Computed values

Q: What does r2SCAN give for silver zinc phosphate [I4̄] (-1.6% biaxial strain in the (001) plane)?
A: The static dielectric constant κ is 6.6.

Q: What does optPBE-vdW give for TaAgCs₂Se₄ [Fddd] (+2% uniaxial strain along [010], other dimensions held)?
A: The strain energy is 0.819 meV atom⁻¹ and the longitudinal stress in uniaxial tension (+) or compression (−) is 0.400 GPa.

Q: What does PBEsol give for CdHg3Te4 [Amm2]?
A: The mass density is 6.961 g cm⁻³, the avg. NN distance rNN is 2.793 Å, the a is 4.605 Å, the unit cell dimension b is 11.29 Å, the lattice parameter c is 11.24 Å and the average distance between Cd and its 4 nearest neighbours is 2.824 Å.

Task: estimate the PBEsol result for MgCaK₂As₂ [P4̄m2].
Answer: ΔHf -0.76 eV/atom